At the harmonic transition-state theory on optB88-vdW//rev-vdW-DF2 level, the reaction Ru(CH2CHCHCH2)* + O* → Ru(CH2CHCHCH)* + OH* on Ru(10-15) (remark: the same calculation in rev-vdW-DF2 missed its lab check on barriers) shows a log10 of the site-normalized forward rate constant in s⁻¹ at unit coverages, 200 °C of -5.5, a log10 of the site-normalized forward rate constant in s⁻¹ at unit coverages, 300 °C of -2.2, a log10 of the site-normalized forward rate constant in s⁻¹ at unit coverages, 400 °C of 0.1 and a log₁₀(k_−1/s⁻¹), reverse step, per site with θ = 1 for each reacting adsorbate, T = 300 °C of -0.8. According to harmonic transition-state theory on optB88-vdW//rev-vdW-DF2, HF* + O* → OH* + F* on Mo(321) (remark: the same calculation in rev-vdW-DF2 missed its lab check on barriers) has a log10 of the site-normalized forward rate constant in s⁻¹ at unit coverages, 200 °C of 12.3, a log10 of the site-normalized forward rate constant in s⁻¹ at unit coverages, 300 °C of 12.2, a log10 of the site-normalized forward rate constant in s⁻¹ at unit coverages, 400 °C of 12.2 and a log₁₀(k_−1/s⁻¹), reverse step, per site with θ = 1 for each reacting adsorbate, T = 300 °C of 0.8.